According to GGA-PBEsol, S at the asymmetric 61.9° grain boundary (1 -5 5)/(-7 -1 1) (Σ17) in fluorite CoSi2 (most stable arrangement found, 3.96 solute atoms per nm²) (remark: not checked against measurements; the solute changed the boundary's structure) has an avg. per-solute segregation energy (ref. ground-state site in bulk CoSi2, negative = attractive) of -3.09 eV.